We ran DLPNO-CCSD(T)/CBS//B3LYP-D4 plus ωB97M-V/SMD solvation on Si–O bond scission in Si(OH)F2-OSiH3, a molecular model of SiO2, via acidic hydrolysis with H3O⁺ in water (+1 explicit H2O, [etchant] = 1 M, associative route) (remark: this method missed its lab check; with so few waters the separated reactants lie too high, so the etchant seems too reactive) and found that its Gibbs energy of the reactant complex relative to the separated reactants (25 °C) is 29.8 kJ/mol, its Gibbs energy of the first transition state relative to the separated reactants (Si-O forms, 25 °C) is 62.6 kJ/mol, its Gibbs energy of the first intermediate relative to the separated reactants (adduct, 25 °C) is 60.0 kJ/mol, its Gibbs energy of the second transition state relative to the separated reactants (H transfer, 25 °C) is 105.2 kJ/mol, its Gibbs energy of the second intermediate relative to the separated reactants (adduct, 25 °C) is 83.9 kJ/mol and its Gibbs energy of the third transition state relative to the separated reactants (Si-O breaks and H transfer, 25 °C) is 86.7 kJ/mol.

We ran DLPNO-CCSD(T)/CBS//B3LYP-D4 plus ωB97M-V/SMD solvation on Ge–Si bond scission in GeH2(OH)-SiH3, a molecular model of SiGe, via acidic hydrolysis with H3O⁺ in water (adduct-free direct pathway, 1 M etchant, 3 added explicit waters) (remark: this method missed its lab check; probably too high, as the hydronium must stay beside the bond) and found that its Gibbs energy of the reactant complex relative to the separated reactants (25 °C) is 20.3 kJ/mol, its Gibbs energy of the transition state relative to the separated reactants (Ge-O forms, Ge-Si breaks and 4 H transfers, 25 °C) is 216.5 kJ/mol and its Gibbs energy of the product complex relative to the separated reactants (25 °C) is 8.2 kJ/mol.

We ran LC-ωPBE-D3(BJ)/SMD//B3LYP-D4 on F⁻-induced Ti–N scission under aqueous conditions in the TiF3-NHTi(OH)3 cluster model of an oxidized titanium nitride surface (microsolvated by 3 extra waters, 1 mol/L etchant, metal binds the entering ligand first) (remark: this method missed its lab check; includes the metal's uptake of water; the metal may hold too few waters; forms with a further bridge, which can be much lower, were left out) and found that its Gibbs energy of the reactant complex relative to the separated reactants (25 °C) is -73.5 kJ/mol, its Gibbs energy of the first transition state relative to the separated reactants (Ti-F forms, 25 °C) is -37.9 kJ/mol, its Gibbs energy of the intermediate relative to the separated reactants (with the bond whole and a new group other than water on the metal, 25 °C) is -97.2 kJ/mol and its Gibbs energy of the product complex relative to the separated reactants (25 °C) is -160.6 kJ/mol.

When aqueous-phase Si–C scission by F⁻ in the SiF3-CH2Si(OH)3 cluster model of SiC or SiCO (with 3 extra explicit water molecules and 1 M etchant, via an associative route) is calculated with ωB97M-V/C-PCM//B3LYP-D4 (remark: this method missed its lab check), the Gibbs energy of the reactant complex relative to the separated reactants (25 °C) is 10.2 kJ/mol, the Gibbs energy of the first transition state relative to the separated reactants (Si-O forms and H transfer, 25 °C) is 33.4 kJ/mol, the Gibbs energy of the first intermediate relative to the separated reactants (adduct, 25 °C) is 1.3 kJ/mol, the Gibbs energy of the second transition state relative to the separated reactants (Si-F forms and 3 H transfers, 25 °C) is 54.2 kJ/mol, the Gibbs energy of the second intermediate relative to the separated reactants (adduct, 25 °C) is -0.5 kJ/mol and the Gibbs energy of the third transition state relative to the separated reactants (Si-C breaks and H transfer, 25 °C) is 97.3 kJ/mol.

When the aqueous oxidation of the Ge-H bond of Ge(SiH3)3-H (a cluster model of SiGe) by H2O2 with F⁻ (3 further explicit waters, etchant at 1 mol/L, its parts already together, one-step oxidation) is calculated with PBE0-D3(BJ)/SMD//B3LYP-D4 (remark: this method missed its lab check), the Gibbs energy of the reactant complex relative to the separated reactants (25 °C) is 20.4 kJ/mol, the Gibbs energy of the transition state relative to the separated reactants (Ge-O forms, H-O forms, Ge-H breaks, O-O breaks and H transfer, 25 °C) is 125.4 kJ/mol and the Gibbs energy of the product complex relative to the separated reactants (25 °C) is -320.6 kJ/mol.

When the aqueous oxidation of the Si-Si bond of Si(OH)3-SiH2F (a cluster model of silicon) by HO2⁻ (3 further explicit waters, etchant at 1 mol/L, multistep oxidation) is calculated with DLPNO-CCSD(T)/CBS//B3LYP-D4 plus ωB97M-V/SMD solvation (remark: this method missed its lab check), the Gibbs energy of the reactant complex relative to the separated reactants (25 °C) is -11.0 kJ/mol, the Gibbs energy of the first transition state relative to the separated reactants (Si-O forms and H transfer, 25 °C) is -0.2 kJ/mol, the Gibbs energy of the intermediate relative to the separated reactants (with the bond whole, 25 °C) is -34.7 kJ/mol, the Gibbs energy of the second transition state relative to the separated reactants (Si-O forms, Si-Si breaks, O-O breaks and 3 H transfers, 25 °C) is -12.0 kJ/mol and the Gibbs energy of the product complex relative to the separated reactants (25 °C) is -617.9 kJ/mol.

We ran r2SCAN-D4/SMD//B3LYP-D4 on the aqueous cleavage of the Si-H bond of SiH(NH2)2-H (a cluster model of hydrogen-rich nitride or polysilazane) by F⁻ (with 3 extra explicit water molecules and 1 M etchant, via an associative route) (remark: this method missed its lab check) and found that its Gibbs energy of the reactant complex relative to the separated reactants (25 °C) is 25.8 kJ/mol, its Gibbs energy of the first transition state relative to the separated reactants (Si-O forms and 2 H transfers, 25 °C) is 70.2 kJ/mol, its Gibbs energy of the first intermediate relative to the separated reactants (adduct, 25 °C) is 1.7 kJ/mol, its Gibbs energy of the second transition state relative to the separated reactants (Si-F forms, 25 °C) is 56.2 kJ/mol, its Gibbs energy of the second intermediate relative to the separated reactants (adduct, 25 °C) is 24.2 kJ/mol and its Gibbs energy of the third transition state relative to the separated reactants (Si-H breaks, 25 °C) is 68.9 kJ/mol.

When the aqueous cleavage of the Si-Si bond of SiF3-SiH2SiH3 (a cluster model of silicon) by HF2⁻ (3 further explicit waters, etchant at 1 mol/L, associative path) is calculated with ωB97M-V/C-PCM//B3LYP-D4 (remark: this method missed its lab check), the Gibbs energy of the reactant complex relative to the separated reactants (25 °C) is 23.1 kJ/mol, the Gibbs energy of the first intermediate relative to the separated reactants (adduct, 25 °C) is -12.0 kJ/mol, the Gibbs energy of the second transition state relative to the separated reactants (Si-F forms and H transfer, 25 °C) is 8.8 kJ/mol, the Gibbs energy of the second intermediate relative to the separated reactants (adduct, 25 °C) is 1.1 kJ/mol, the Gibbs energy of the third transition state relative to the separated reactants (Si-Si breaks and H transfer, 25 °C) is 46.9 kJ/mol and the Gibbs energy of the product complex relative to the separated reactants (25 °C) is -147.5 kJ/mol.